When the point defect Vac_Si^0 (site 4 of 4) in GeSi2 (space group Amm2, #38) (36-atom cell) is calculated with DFT-r2SCAN, the average outward relaxation of the first-neighbor shell around the defect is -0.145 angstrom and the largest displacement magnitude among host-lattice atoms is 0.465 angstrom.
When a neutral Mg vacancy in MgZnO2 (space group P-4m2) (32-atom cell) is calculated with DFT-r2SCAN, the average outward relaxation of the first-neighbor shell around the defect is 0.340 angstrom and the largest displacement magnitude among host-lattice atoms is 0.384 angstrom.
When a neutral Na vacancy (site 2 of 2) in Na2BiInSe4 (space group P2/m) (32-atom cell) is calculated with DFT-r2SCAN, the average outward relaxation of the first-neighbor shell around the defect is 0.018 angstrom and the largest displacement magnitude among host-lattice atoms is 0.066 angstrom.
We ran DFT-PBEsol on the point defect Vac_F^0 in FNPd (space group P-1, #2) (36-atom cell) and found that its average outward relaxation of the first-neighbor shell around the defect is -0.031 angstrom and its largest displacement magnitude among host-lattice atoms is 0.120 angstrom.